According to rev-vdW-DF2, SiH2I(ads) on CoSi2(111) with Si termination has a nearest surface Co distance from adsorbate Si of 2.33 angstrom, a shortest bond between an Si atom of the adsorbate and an Si atom of the surface of 2.79 angstrom, a Si–H bond length in the adsorbate of 1.50 angstrom and a Si–I bond length in the adsorbate of 2.55 angstrom.